Computed values

Q: What does r2SCAN give for Sm2Sn2O7 [Fd-3m]?
A: The volume is 13 Å³ per atom.

Task: estimate the HSE06+D3 result for AlSe [R3m] (remark: relaxed again to a c axis 13% shorter than its try's).
Answer: highest vibration at Γ, without the longitudinal shift, in HSE06 478 cm⁻¹, scattering efficiency of the strongest Raman line between 150 and 450 cm⁻¹ in HSE06 85.3 10⁻⁹ per cm and steradian, share of the strongest Raman line between 150 and 450 cm⁻¹ in the spectrum's area, in HSE06 3 %, scattering efficiency of all the Raman lines between 150 and 450 cm⁻¹, longitudinal ones aside, in HSE06 113.0 10⁻⁹ per cm and steradian and strongest Raman line between 150 and 450 cm⁻¹ in HSE06 312 cm⁻¹

Task: estimate the Boltzmann equation in r²SCAN, with Sc's mass set to 300 result for tetragonal strontium scandium tin oxide (Sr2Sc2Sn2O) [I4/mmm, tetragonal] (temperature: 300, mass of: Sc, mass: 300.0) (remark: without scattering by electrons; metallic, and in good metals electrons carry most of the heat; the lattice part leaves out scattering by electrons, so may be too high).
Answer: mean lattice thermal conductivity at 300 K by the Boltzmann equation in r2SCAN, with one element's mass changed 3.14 W/(m K), lattice thermal conductivity in its best direction at 300 K by the Boltzmann equation in r2SCAN, with one element's mass changed 4.13 W/(m K), lattice thermal conductivity in its worst direction at 300 K by the Boltzmann equation in r2SCAN, with one element's mass changed 1.16 W/(m K), ratio of the best direction's lattice thermal conductivity to the worst's at 300 K by the Boltzmann equation in r2SCAN, with one element's mass changed 3.57, mean lattice thermal conductivity with one isotope of each element at 300 K by the Boltzmann equation in r2SCAN, with one element's mass changed 3.20 W/(m K) and lattice thermal conductivity along a at 300 K by the Boltzmann equation in r2SCAN, with one element's mass changed 4.13 W/(m K)

Q: What does strained cells' levels (r²SCAN, without spin-orbit coupling) give for Ba3AlP3 [Cmce]?
A: The electrons' deformation potential is 3.2 eV.

Q: What does MPB, on r²SCAN with the gap of HSE06 give for Ag2ZnIn2S5 [Cm] (remark: the shortest wavelength that was tried)?
A: The shortest wavelength at which a waveguide's dispersion is anomalous is 1107 nm.

Task: estimate the r2SCAN result for Ag2MgGeS4 [Pc].
Answer: density 4.08 g/cm³ and cohesive energy 3.55 eV/atom

Q: What does r2SCAN give for a (10-11)-oriented surface of rhombohedral platinum telluride (Pt3Te2) [R32, rhombohedral]?
A: The surface energy is 0.6 J/m².

Task: estimate the evGW0 from r²SCAN result for perovskite CaSnO3.
Answer: least direct gap by evGW0 5.12 eV